Task: estimate the r2SCAN-D4//ωB97X-D3(BJ) result for the product complex of the gas-phase protolysis Ru(CH3)Cp(CO)2 + CH3OH → Ru(CH3O)(CH3)(CO)2 + CpH (spin singlet) (remark: not checked against measurements).
Answer: enthalpy at 298 K relative to the separated reactants 77.8 kJ/mol

Q: What does DD-PBE0 on HSE06 geometries give for a nearest-neighbor Y_Hf–Li_i pair in monoclinic HfO2 (charge -1, spin 1/2, about C1 symmetry, nucleus: Hf with 7 O at 2.05 to 2.26 Å, 5.62 Å from the atom with the most spin) (remark: hardly checked against measurements for such a metal; this charge is never the stable one; the orbital term is left out, and may be large; the isotropic part lacks core polarization)?
A: The isotropic ¹⁷⁷Hf hyperfine coupling a is 18.0 MHz and the axial ¹⁷⁷Hf hyperfine coupling b (A∥ = a + 2b) is -0.45 MHz.

Q: What does r²SCAN give for a nearest-neighbor Al_Y–N_O pair in cubic Y2O3 (charge +3, C1 symmetry, atom: the defect's N, with 2 O, 1 Al and 2 Y as neighbours)?
A: The on-site force constant (stiffest axis, with all other atoms held) is 29.1 eV/Å², the on-site force constant (middle axis, with all other atoms held) is 14.4 eV/Å² and the on-site force constant (softest axis, with all other atoms held) is 11.5 eV/Å².

Task: estimate the rev-vdW-DF2 result for the reaction AlH3(N(CH3)3)* → AlH3* + N(CH3)3* on Rh(111) precovered with 1.3 hfac per nm² (1.57 nm² cell, hfac: hexafluoroacetylacetonate) (remark: this method missed its lab check on clean surfaces' barriers; it may split as it lands; only an estimate, as no saddle converged).
Answer: activation barrier from the adsorbed reactant 2.70 eV

Task: estimate the LC-ωPBE-D3(BJ)/SMD//B3LYP-D4 result for the reaction HF + SiH2(OH)(GeH3) → SiHF(OH)(GeH3) + H2 in aqueous solution (1 M undissociated species in pure water, implicit solvent only) (remark: checked against only a few measurements; the continuum hydrates HF too weakly).
Answer: Gibbs energy of reaction at 25 °C -108.7 kJ/mol

Task: estimate the HSE06 on r2SCAN geometries result for F-43m CdTe containing 9.0×10²⁰ cm⁻³ of Sb_Te defects (6.25% of Te sites) (ordered neutral dopants, r2SCAN+rVV10 lattice parameters of the pristine host, spin-orbit coupling neglected) (remark: this method missed its lab check).
Answer: rise of the absorption edge 0.205 eV

Q: What does r2SCAN+rVV10 give for (111)-oriented polar orthorhombic ZrO2 (space group Pca2_1) between short-circuited (0001)-oriented ruthenium electrodes (8 cation planes thick, hcp Ru strained to fit the film, abrupt single-domain model, polarization counted from cubic fluorite, planes counted from the interface that the polarization points away from) (remark: not checked against measurements)?
A: The out-of-plane polar cation-anion offset in cation plane 7 is 0.18 Å and the out-of-plane polar cation-anion offset in cation plane 8 is 0.23 Å.

Task: estimate the HSE06 (partly with r2SCAN force constants) + T-matrix result for interstitial Mg in diamond cubic Si (space group Fd-3m) (charge +2) (remark: not checked against measurements).
Answer: lowest resonant phonon-scattering frequency (sharp or broad, from the scattering phase shifts) 7.2 THz

Q: What does HSE06 on r2SCAN geometries give for an ordered alloy with Mn on 1 of 8 Ga sites in GaAs (space group F-43m) (neutral Ga7MnAs8 cell of symmetry F-43m, in shear on (111) along [11-2], other stresses relaxed) (remark: on a coarse k-mesh that may miss the band edges)?
A: The band gap (from the highest filled to the lowest empty level, so zero if the guest adds carriers, at r2SCAN's highest stress) is 0.00 eV.

Task: estimate the ωB97X-D3(BJ) result for the gas-phase ligand exchange SiH2Cl2 + SiH4 → SiH3Cl + SiH3Cl.
Answer: Si-Cl distance (reacting bond in the first reactant) 2.04 Å, Si-Cl Mayer bond order (reacting bond in the first reactant) 1.18, Hirshfeld charge on the Si in the first reactant 0.35 e, Si-H distance (reacting bond in the second reactant) 1.48 Å, Si-H Mayer bond order (reacting bond in the second reactant) 0.96 and Hirshfeld charge on the Si in the second reactant 0.29 e

Task: estimate the HSE06 result for a nearest-neighbor S_O–Li_i pair in quartz (SiO2) (space group P3221, #154) (overall spin moment 1 μB when the defect charge is 0, 0 μB when it is -1) (remark: one charge is never the lowest (negative U)).
Answer: transition level above valence band (0/-1) 5.43 eV and transition level below conduction band (0/-1) 2.39 eV

Q: What does r2SCAN+rVV10 give for the etch step *AlF2 + HCl(g) → *AlF2-Cl + H (on 1 O) (HCl splitting its H-Cl bond) on fluorinated α-Al2O3(0001) (5.1 nm⁻² terminal F, 5.1 nm⁻² bridging F) (lateral cell size: 1.37 nm²) (remark: not checked against measurements)?
A: The adsorption energy before reaction (negative if bound) is -0.46 eV and the reaction energy (from the separated reactants to the product) is -0.35 eV.

Q: What does r²SCAN give for polar orthorhombic (Pca21) Hf0.5Zr0.5O2 with Li on 6.25% of the cation sites and compensating vacancies on 4.69% of the O sites (zero stress, single Hf15Zr15Li2O61 SQS, single domain, axis 1 ∥ long axis, axis 3 ∥ P (fluorite reference)) (remark: not checked against measurements; the polar phase is strongly distorted)?
A: The piezoelectric constant d31 is 5.4 pm/V, the piezoelectric constant d32 is -5.2 pm/V, the piezoelectric constant d15 is 3.3 pm/V and the piezoelectric constant d24 is 13.3 pm/V.

Q: What does harmonic transition-state theory on optB88-vdW//rev-vdW-DF2 give for the dissociation of adsorbed IrCl(CO)3 into adsorbed Ir(CO)3 and Cl on Al/Ir-terminated IrAl(110) with 7.8 preadsorbed H atoms per nm² (periodic surface cell of 1.02 square nanometres) (remark: the same calculation in rev-vdW-DF2 missed its lab check on clean surfaces' barriers; may be too fast, as any rise to the separated fragments isn't counted)?
A: The log10 of the reaction probability per collision from the gas (300 °C, if the layer doesn't block it) is 0.0.

Task: estimate the harmonic transition-state theory on rev-vdW-DF2 result for the reaction Si3H8* → SiH3SiH2SiH2* + H* on Si-terminated CoSi2(111) precovered with 9.0 Cl per nm² (1.12 nm² cell) (remark: this method missed its lab check on clean surfaces' barriers; the surface itself rearranges; the layer rearranges into a higher form than its reference, and a lower one may exist; may include a further rebuilding of the surface; a lower path may have been missed).
Answer: log10 of the forward rate constant in s⁻¹ (200 °C) -8.9, log10 of the forward rate constant in s⁻¹ (300 °C) -5.3, log10 of the forward rate constant in s⁻¹ (400 °C) -2.7, log10 of the backward rate constant in s⁻¹ (300 °C, per site at unit coverages) 1.0 and log10 of the reaction probability per collision from the gas (300 °C, if the layer doesn't block it) -18.6

Q: What does r2SCAN+rVV10 give for a 5-atom zinc nucleus on the clean GaN(10-10) surface (most stable structure located, not reacted with the substrate) (remark: this method missed its lab check)?
A: The binding energy per atom against isolated adatoms (positive if bound) is 0.26 eV, the energy to detach one atom as an isolated adatom is 0.70 eV, the energy per atom relative to the bulk metal is 0.23 eV, the binding energy per atom against free atoms (positive if bound) is 1.46 eV and the energy to split into adsorbed clusters of 3 and 2 atoms is 1.21 eV.

Q: What does RPBE give for tetragonal SnO2 (space group P42/mnm, #136) (rutile-type, tension parallel to [110] (other stress components fully relaxed)) (remark: not checked against measurements; in r2SCAN an instability sets in before the peak)?
A: The engineering tensile strain at the peak stress is 13.6 %.

Q: What does r2SCAN on HSE06 geometries give for a nearest-neighbor La_Hf–H_i pair in ordered Hf0.5Zr0.5O2 (space group Pc, #7) (polar orthorhombic phase, Hf and Zr in alternate (001) planes, charge +1, spin 1/2, about C1 symmetry, nucleus: O with 1 O at 2.07 Å, 2 Hf at 2.20 to 2.25 Å and 2 Zr at 2.20 to 2.35 Å, 2.07 Å from the atom with the most spin) (remark: a lower, rearranged state exists; in a test radical the isotropic part was over 25% off the all-electron value)?
A: The isotropic ¹⁷O hyperfine coupling a is -85.9 MHz and the axial ¹⁷O hyperfine coupling b (A∥ = a + 2b) is -63.5 MHz.

Task: estimate the DD-r2SCAN result for the point defect Ag_In in bixbyite In2O3 (In site with 6 O ligands, mean bond length 2.18 Å, net spin moment 1 μB when the charge is +1 and 0 μB when it is 0, metastable geometry at charge 0).
Answer: transition level above valence band (+1/0) 1.47 eV and transition level below conduction band (+1/0) 2.05 eV

Q: What does r2SCAN on r2SCAN+rVV10 geometries give for the reaction Y-O + NH3 → Y-NH2 + H-O of one molecule with one Y-O bond in amorphous Y2Si2O7 (at one 2.3 Å bond picked as typical, with the attacked Y bonded to 7 O, and the leaving O to 1 Si and 3 Y at angles of 98°, 105° and 129° to the bond) (remark: barely checked against measurements; a learned potential made the glass; other bonds change too; probably about 0.2 eV too low, to judge by coupled cluster on molecules; the search is unsure in glasses with a metal; the attacked bond doesn't fully break)?
A: The transition-state energy (relative to the free gas and the empty glass) is 2.67 eV and the activation barrier (from the molecule's lowest state beside the bond) is 2.49 eV.

Task: estimate the r2SCAN molecular dynamics result for one impact of a neutral 50 eV Ar atom on Mo(110), with half a layer of O in threefold hollows (2×1) (incident at 75° from the normal, on a line that passes 1.77 Å from O 1.1 Å above the top and 0.94 Å from O 1.1 Å above the top, slab at 0 K, depths below the host's highest atom, negative above it) (remark: one trajectory, not a mean).
Answer: kinetic energy of the projectile (at 25.9 fs) 49.95 eV, kinetic energy of the projectile (at 30.1 fs) 49.66 eV, kinetic energy of the projectile (at 60 fs) 47.53 eV, kinetic energy of the projectile (at 71.3 fs) 42.31 eV, kinetic energy of the projectile (at 86.7 fs) 43.37 eV and kinetic energy of the projectile (at 122.5 fs) 43.66 eV

Q: What does RPBE on rescaled rev-vdW-DF2 geometries give for Pd in place of one W atom 5.1 Å below the Si-terminated tetragonal WSi2(112) surface (remark: the same calculation in rev-vdW-DF2 missed its lab check on pure metals)?
A: The substitution energy (Pd taken from solid Pd, W returned to solid W) is 1.23 eV.

Q: What does HSE06 on r2SCAN geometries give for an O atom (neighbours Zn at 1.85 Å (which has 3 O), Zn at 1.92 Å (4 O), In at 2.09 Å (5 O); 2.56 Å from the defect) at an O vacancy with one H 3.0 Å away (charge 0; as H on metal; the missing O was bonded to 2 In and 2 Zn; the metals nearest to the vacant site are In at 1.8 Å, Zn at 2.1 Å, Zn at 2.1 Å, Zn at 2.5 Å and Zn at 3.4 Å) in amorphous oxide with a metal composition of In:Ga:Zn = 2:1:3 (remark: a learned potential made the glass; the structure isn't a minimum in HSE06; this form is never the stable one in HSE06)?
A: The net s spin on the atom (in its PAW sphere) is 0.005 electrons and the net p spin on the atom (in its PAW sphere) is 0.038 electrons.

Task: estimate the r²SCAN result for ZnSe (F-43m) with 6.25% of the Zn atoms replaced by Ga (1.4×10²¹ cm⁻³) (periodic neutral impurities, r2SCAN lattice of the undoped host, spin-orbit coupling neglected) (remark: not checked against measurements; its carriers are neither clearly free nor bound; the conduction band edge is ill-defined).
Answer: shift on doping of the lowest level into which the conduction band edge splits (majority spin) -0.370 eV, spectral weight of the lowest level into which the conduction band edge splits (majority spin) 80 %, shift on doping of the second-lowest level into which the conduction band edge splits (majority spin) 0.812 eV and spectral weight of the second-lowest level into which the conduction band edge splits (majority spin) 19 %

Task: estimate the r2SCAN+rVV10 result for a short-circuited Pt(111)/Hf0.5Zr0.5O2(111)/Pt(111) capacitor with the film in the ferroelectric Pca2_1 phase (6 cation planes thick, ordered alloy, fcc Pt strained to fit the film, abrupt single-domain model, polarization counted from cubic fluorite, with 1 O added for each outermost cation at its top interface, polarized toward the top interface, planes counted from the interface that the polarization points away from) (remark: not checked against measurements; an electrode reconstructed).
Answer: out-of-plane polar cation-anion offset in cation plane 1 0.16 Å, out-of-plane polar cation-anion offset in cation plane 2 0.20 Å, out-of-plane polar cation-anion offset in cation plane 3 0.20 Å, out-of-plane polar cation-anion offset in cation plane 4 0.20 Å, out-of-plane polar cation-anion offset in cation plane 5 0.20 Å and out-of-plane polar cation-anion offset in cation plane 6 0.23 Å

Q: What does PW6B95-D3(BJ)//ωB97X-D3(BJ) give for the metathesis reaction Al(CH3)2Cl + SiH2I2 → Al(CH3)ClI + SiH2ICH3 in the gas phase (remark: not checked against measurements)?
A: The activation enthalpy at 298 K (from separated reactants, singlet path) is 66.1 kJ/mol.

Q: What does r²SCAN give for Hf at an Ti site in a-TiSi (site average) (remark: a learned potential made the glass)?
A: The Bader charge of Hf is 1.22 e, the Bader volume of Hf is 14.8 Å³, the magnetic moment of Hf is 0 μB and the distance from Hf to its nearest atom is 2.65 Å.

Task: estimate the rev-vdW-DF2 result for the reaction Hf(NH3)Cp2Cl* → Hf(NH3)Cp2* + Cl* on Hf/N-terminated HfN(100) (remark: this method puts whole depositions too far uphill).
Answer: reaction energy (each species adsorbed separately) -1.04 eV

Task: estimate the r²SCAN result for a Zn atom (bonded to 4 O; 2.85 Å from the defect) at an O vacancy with one H 2.2 Å away (charge -1; as H on metal; the missing O was bonded to 1 In and 3 Zn; the metals nearest to the vacant site are Zn at 1.6 Å, In at 1.9 Å, Zn at 2.1 Å, Zn at 2.2 Å and Zn at 3.2 Å) in amorphous In-Zn oxide (In:Zn = 1:3) (remark: such values missed their lab check; a learned potential made the glass; the structure isn't a minimum in HSE06; it may ionize in a larger cell; metals trap two of the electrons, and in HSE06 such forms are almost never as stable as charge +1).
Answer: quadrupole coupling C_Q of ⁶⁷Zn 28.9 MHz and field-gradient asymmetry η 0.73

Q: What does harmonic transition-state theory on rev-vdW-DF2 give for Ru(CO)5* dissociation into Ru(CO)4* and CO* on Ru(0001) with 7.5 preadsorbed NH per nm² (periodic surface cell of 1.59 square nanometres) (remark: this method missed its lab check on clean surfaces' barriers; the layer has a lower arrangement that the search missed; any barrier to entering the layer is left out; may be too fast, as any rise to the separated fragments isn't counted)?
A: The log10 of the reaction probability per collision from the gas (300 °C, if the layer doesn't block it) is 0.0.

Task: estimate the harmonic transition-state theory on r2SCAN+rVV10//rev-vdW-DF2 result for the reaction Ru(Me-amd)2(CO)2* → Ru(Me-amd)(CO)2* + Me-amd* on Al/Ru-terminated RuAl(110) (Me-amd: N,N'-dimethylacetamidinate) (remark: the same calculation in rev-vdW-DF2 missed its lab check on barriers; the slab's lower magnetic state isn't used).
Answer: log10 of the forward rate constant in s⁻¹ (200 °C) 5.8, log10 of the forward rate constant in s⁻¹ (300 °C) 7.2, log10 of the forward rate constant in s⁻¹ (400 °C) 8.1, log10 of the backward rate constant in s⁻¹ (300 °C, per site at unit coverages) -0.7 and log10 of the reaction probability per collision from the gas (300 °C) 0.0

Task: estimate the r²SCAN result for dissolved Ag in RuTi (space group Pm-3m) (rich limits set by the pure elements or spontaneous vacancies, ignoring other compounds) (remark: this method missed its lab check; may not be converged with the cell's size; this route is in doubt).
Answer: equilibrium activation energy of diffusion by Ti vacancies, from its most stable site (Ru-rich) 5.02 eV and equilibrium activation energy of diffusion by Ti vacancies, from its most stable site (Ti-rich) 8.52 eV